{"compound": "CaNb2In4", "space_group": "I4/mmm", "method": "DFT-HSE06", "compression modulus [GPa]": 94}
{"compound": "MgZnO2", "space_group": "Cm", "method": "DFT (LDA)", "ΔE vs. Pm order [meV atom⁻¹]": 0.427}
{"compound": "Hf8Mo", "space_group": "#139", "system": "lattice fixed to that of Ta8Mo", "method": "SevenNet-l3i5 (machine-learned potential)", "Hill shear modulus [GPa]": 24.45, "Young's modulus (Voigt–Reuss–Hill average) [GPa]": 70.39, "elastic constant C11 [GPa]": 209.7, "elastic constant C12 [GPa]": 187.4, "elastic constant C13 [GPa]": 187.1, "elastic constant C33 [GPa]": 209.2}
{"compound": "MoAgCl6", "space_group": "R-3", "method": "PET-OMat-S (machine-learned potential)", "elastic constant C44 [GPa]": 4.87, "Poisson's ratio (Voigt–Reuss–Hill average)": 0.325, "polycrystalline longitudinal elastic wave velocity v_l [km s⁻¹]": 2.497, "S-wave velocity of the polycrystalline material [km s⁻¹]": 1.272, "Θ_D (elastic) [K]": 144.4}
{"compound": "In3Al5PAs7", "space_group": "#6", "method": "DFT-HSE06", "computed band gap [eV]": 1.92}
{"compound": "Si7C", "space_group": "#6", "method": "SevenNet-0 (machine-learned potential)", "mean atomic volume [A^3/atom]": 17.4}
{"compound": "Ti3CrSi4", "space_group": "#166", "method": "DFT-r2SCAN", "density of states within about 0.2 eV of the Fermi energy [states/eV per atom]": 0.511}
{"compound": "Ni2AuSn", "space_group": "F-43m", "system": "on the lattice of Ni2CuSn", "method": "DFT-r2SCAN", "total magnetic moment per atom [μB/atom]": 0.00}